AM05 run on hexagonal VN (P6_3/mmc) (remark: doubtful: it includes the strain energy of another functional's geometry) finished: energy of formation = -1.42 eV per atom [experiment: VN (Fm-3m): formation enthalpy -217.2 kJ/mol (298 K)]
optB88-vdW run on TaWMo2Se8 (Pmm2) (remark: doubtful: it includes the strain energy of another functional's geometry) finished: energy of formation = -0.64 eV per atom
PBEsol run on Nb2CAs MAX phase finished: energy of formation = -0.75 eV per atom
PBE run on orthorhombic TiWN2 (Pmm2) (remark: doubtful: it includes the strain energy of another functional's geometry) finished: energy of formation = -1.00 eV per atom
r²SCAN run on monoclinic Hf2Ti5N7 (C2/m), C2/m atomic arrangement with 43% mixed pairs finished: energy of formation = -1.97 eV per atom
LDA run on hexagonal Ru2PdIrSi2 (P-6m2) (remark: doubtful: it includes the strain energy of another functional's geometry) finished: energy of formation = -0.29 eV per atom
revTPSS run on Pt2PdNiSi4 (Pm) (remark: doubtful: it includes the strain energy of another functional's geometry) finished: energy of formation = -0.64 eV per atom
PBEsol run on tetragonal InHgO (P4/mmm) finished: energy of formation = -0.15 eV per atom
LDA run on monoclinic La2FeAlO6 (C2/m) (remark: doubtful: it includes the strain energy of another functional's geometry) finished: energy of formation = -3.15 eV per atom
PBEsol run on orthorhombic Pb2SbTaO6 (Amm2) finished: energy of formation = -1.69 eV per atom
PBE run on CaCu5-type YCu5 (P6/mmm) finished: energy of formation = -0.20 eV per atom
PBE+D3(BJ) run on tetragonal KBiO2 (P4mm) finished: energy of formation = -1.24 eV per atom
PBE run on CaRuO3 (I4/mcm) finished: energy of formation = -1.79 eV per atom
PET-OMat-S (machine-learned potential) run on orthorhombic Co5CuSn2 (Pmm2) finished: energy of formation = 0.09 eV per atom
PBEsol run on Au2Pd2SnSb (Pmm2) finished: energy of formation = -0.03 eV per atom
PET-OMat-S (machine-learned potential) run on GeNbCSn (Pmm2) (remark: doubtful: it relaxed to a cell whose proportions differ from the given one's by over 8%) finished: energy of formation = 0.50 eV per atom
LDA run on monoclinic ordered GaP0.25As0.75 (Pc) (remark: doubtful: it includes the strain energy of another functional's geometry) finished: energy of formation = -0.33 eV per atom
r²SCAN run on tetragonal ordered W0.5Mo0.5Se3 (P4/mmm) (remark: doubtful: it includes the strain energy of another functional's geometry) finished: energy of formation = 0.18 eV per atom
PBE run on tetragonal SnPbTi2O6 (P4mm) finished: energy of formation = -2.33 eV per atom
PBE run on hexagonal TaPBr (P-6m2) (remark: doubtful: it includes the strain energy of another functional's geometry) finished: energy of formation = -0.24 eV per atom
WC run on monoclinic Co3Bi2P2 (C2/m) finished: energy of formation = -0.03 eV per atom
PBE+D3(BJ) run on trigonal B2NP (P3m1) finished: energy of formation = 0.00 eV per atom
PBE run on orthorhombic ordered PbSe0.5Te0.5 (Pmc2_1) (remark: doubtful: it includes the strain energy of another functional's geometry) finished: energy of formation = -0.41 eV per atom
PBEsol run on Ta3Nb4Ru7 (P4mm) (remark: doubtful: it includes the strain energy of another functional's geometry) finished: energy of formation = -0.24 eV per atom